Compound  Space group  Case  Functional  Remark  Result  measured
InZn2AgTe4  I-4, No. 82  -  HSEsol  -  net magnetic moment 0.00 μB per atom  -
Cd5OS4  I-4, No. 82  -  r2SCAN+rVV10  -  density 5.13 g/cm³; energy above competing phases 44 meV/atom; cohesive energy 3.03 eV/atom  -
indium antimonide  -  -  r2SCAN+rVV10  -  shear modulus 22 GPa; Young's modulus 58 GPa  shear modulus = 23 GPa (isotropic average), Young's modulus = 61.9 GPa (zincblende, isotropic polycrystal average)
yttrium aluminum garnet (YAG)  -  -  r2SCAN  -  density 4.55 g/cm³; energy above competing phases -21 meV/atom; cohesive energy 6.80 eV/atom  density = 4.56 g/cm³ (298 K, Ce-activated)
Sn2Pd2Mg  P-3m1, No. 164  spin-orbit: if heavy  the Boltzmann equation for a metal (on r2SCAN's electron-phonon coupling, with PBEsol's spin-orbit correction)  -  phonon-limited resistivity at 300 K 10.64 μΩ cm; phonon-limited resistivity at 300 K along the best direction in r2SCAN, with any correction for spin-orbit coupling 7.40 μΩ cm; ratio of the highest to the lowest resistivity by direction in r2SCAN, with any correction for spin-orbit coupling 1.84; mean free path of electrons at 300 K in r2SCAN, with any correction for spin-orbit coupling 20.9 nm; Drude lifetime of the electrons at 300 K in r2SCAN, with any correction for spin-orbit coupling 20.3 fs; resistivity at 300 K of a square wire 8 nm wide in r2SCAN, with any correction for spin-orbit coupling 20.1 μΩ cm  -
rock-salt SrO  Fm-3m  -  HSE06  -  lattice thermal conductivity in its best direction at 300 K by the Boltzmann equation in HSE06 11.68 W/(m K)  -
La2BaO2 (01-13)  P-3m1, No. 164  -  r2SCAN  -  surface energy 0.48 J/m²  -
PbOsSc2  P4/mmm, No. 123  -  r2SCAN  -  mean ε2 of the transitions between bands from 800 to 2500 nm 33.3; mean absorption of a small sphere in water from 700 to 1350 nm 5.7 μm² per μm³; mean absorption of a small sphere in water from 400 to 700 nm 12.0 μm² per μm³  -
Tl2Cu2Zr3  Cmmm, No. 65  -  r2SCAN  -  density 9.84 g/cm³; energy above competing phases 38 meV/atom; cohesive energy 4.31 eV/atom; states at Fermi level 0.54 per eV per atom  -
Pd4Al  I4/m  -  r2SCAN  -  shear modulus 40 GPa; Young's modulus 112 GPa  -
AlNb2C MAX phase  P63/mmc, No. 194  -  r2SCAN  -  resistivity at 300 K of a square wire 8 nm wide in r2SCAN, with any correction for spin-orbit coupling 20.6 μΩ cm; Drude lifetime of the electrons at 300 K in r2SCAN, with any correction for spin-orbit coupling 13.3 fs; phonon-limited resistivity at 77 K by Ziman's formula in r2SCAN, with any correction for spin-orbit coupling 1.57 μΩ cm; plasma energy in r2SCAN 4.76 eV; rise of the phonon-limited resistivity with temperature at 300 K in r2SCAN, with any correction for spin-orbit coupling 0.425 % per K; ratio of the highest to the lowest resistivity by direction in r2SCAN, with any correction for spin-orbit coupling 5.05  -
Hf3SiN  Cmcm  (131) surface  r2SCAN  -  surface energy 2.13 J/m²  -
TaLiCs2Te4  Fddd, No. 70  -  r2SCAN+rVV10 with independent particles and HSE06's gap, where absorption reaches 1 per μm  -  photon energy at which absorption reaches 1 per μm 2.26 eV  -
InCd2Pd  P63/mmc, No. 194  -  r2SCAN  -  formation energy -0.31 eV per atom  -
CuSrSF  P4/nmm, No. 129  -  HSE06  -  net magnetic moment 0.00 μB per atom  -
C15 Mg2La (110)  Fd-3m, No. 227  -  r2SCAN  -  surface energy 0.94 J/m²  -
MgLa2Sb4 (111)  P-4m2, No. 115  -  r2SCAN+rVV10  -  surface energy 0.80 J/m²  -
Sc2WC2  C2/m  -  r2SCAN  -  calculated band gap 0.00 eV  -
SnNbHf2  Cmcm, No. 63  -  r2SCAN, for the best-conducting or the mean polarisation  above a zero of ε1 at 1.03 eV that is too damped to count  energy of the lowest plasmon for the best-conducting or the mean polarisation 18.16 eV  -
tristrontium uranate  P21/c, No. 14  -  r2SCAN  -  net magnetic moment 0.00 μB per atom  -
Nd3B2N3  Cmmm, No. 65  -  r2SCAN  -  spread of the superconducting gap over the Fermi surface in r2SCAN 77 %; coherence length without defects in r2SCAN 47 nm; London penetration depth without defects in r2SCAN 70 nm; product of λ and the phonons' mean square energy in r2SCAN 1416 meV²; logarithmic mean energy of the phonons that couple in r2SCAN 27.4 meV; depairing current density without defects 44 MA/cm²  -
Zr3C2  R-3m, No. 166  -  r2SCAN+rVV10  -  ratio of the second-greatest to the greatest of the three principal plasma energies 1; share of sunlight that a flat surface absorbs 50 %; transmittance of daylight through a film 10 nm thick 30 %; plasmonic quality −ε1/ε2 at 633 nm 0.00; reflectance at 633 nm 43 %; contrast of the reflectance between polarisations at 633 nm 9 points  -
Ta4GaTe4Se4  F-43m, No. 216  -  r2SCAN+rVV10, from the Fermi surface  -  mean plasma frequency 0.63 eV  -
V2GaO6  Cm, No. 8  -  r2SCAN+U  -  energy above competing phases 74 meV/atom  -